Computed values

rhombohedral NiMnSc₂O₆ [R3, no. 146] by classical Monte Carlo in a field (on HSE06's couplings and r2SCAN+U's moments) -> peak entropy change in 5 T per volume 35 mJ/(cm³ K), peak entropy change in 5 T 7.3 J/(kg K)
orthorhombic Sc₂GeS₅ [Pmmn, no. 59] by r2SCAN+rVV10 -> density 3.13 g/cm³, energy above competing phases 28 meV/atom, cohesive energy 4.99 eV/atom
orthorhombic BaZrWN₄ [Pna2₁, no. 33] by DFT-r2SCAN -> density 6.06 g/cm³, energy above competing phases -20 meV/atom, cohesive energy 6.19 eV/atom
Cu2Hg2O5 [P4/mmm] by r2SCAN+rVV10 -> net magnetic moment 0.1 μB per atom
rhombohedral Ba₂Fe₃O₇ [R3m, no. 160] by DFT-r2SCAN -> volume 18 Å³ per atom
monoclinic AuAl [P2₁/m, no. 11] by DFT-PBEsol -> density 11.02 g/cm³, energy above competing phases -15 meV/atom, states at Fermi level 0.23 per eV per atom [lab value: density 11 g/cm³ (distorted MnP (B31) type, X-ray density, Guinier X-ray diffraction)]
C26H26O2N10S14 [P-1] by G0W0 with the Bethe-Salpeter equation (from r2SCAN) -> energy of the lowest direct exciton by G0W0 and the Bethe-Salpeter equation 2.55 eV, theoretical binding energy of the exciton that the optical gap counts 0.31 eV, binding energy of the lowest singlet exciton on G0W0's levels 0.31 eV
orthorhombic Nb₂MoZn₆ [Cmc2₁, no. 36] by DFT-r2SCAN -> density 8.67 g/cm³, energy above competing phases -5 meV/atom, cohesive energy 3.22 eV/atom, states at Fermi level 0.42 per eV per atom
hexagonal CuSnO₃ (copper(II) stannate) [P6₃/mmc, no. 194] by r2SCAN+U -> volume 11 Å³ per atom
hexagonal AlSi₂C₂N [P6₃mc, no. 186] by DFT-r2SCAN -> formation energy -0.7 eV per atom
Co2Mn2VO6(PO4) [C2] by r2SCAN+U -> bulk modulus 127 GPa
orthorhombic Ca₇Ni₁₃ [Pmna, no. 53] by DFT-r2SCAN (remark: the magnetic order is undecided) -> largest atomic moment 0.25 μB, magnetisation 0.07 T, size of the spin polarisation at Fermi level 16 %, lead of parallel spins over the best other order 0.0 meV per magnetic atom